DFT results

| compound | space group | case | method | remark | total energy with respect to the P3m1-ordered phase [meV per atom] |
|---|---|---|---|---|---|
| MoSSe | P63mc | - | PET-OMAD-S+D3(BJ) (machine-learned potential) | - | -3.424 |
| FeCoO2 | P-3m1 | - | DFT-r2SCAN | doubtful: it includes the strain energy of another functional's geometry | 11.70 |
| VNbTaN3 | P-6m2 | P-6m2 order with 14% unlike pairs | DFT-PBE | doubtful: it includes the strain energy of another functional's geometry | -0.337 |
| Mo2SSeTe2 | P-6m2 | P-6m2 order with 14% unlike pairs | PBE0 | doubtful: it includes the strain energy of another functional's geometry | 0.974 |
| W2S3Se | P-6m2 | - | PET-MAD-S 1.6 (machine-learned potential) | doubtful: it includes the strain energy of another functional's geometry | 0.920 |
| Sn2SSe3 | P-3m1 | P-3m1 order with 12% unlike pairs | PBE+D3(BJ) | - | 0.228 |
| Zn2SeTe | Pmn21 | - | DFT-HSE06 | doubtful: it includes the strain energy of another functional's geometry | -6.778 |
| InAlN2 | Cm | Cm order with 58% unlike pairs | PBE+D3 | doubtful: it includes the strain energy of another functional's geometry | -45.19 |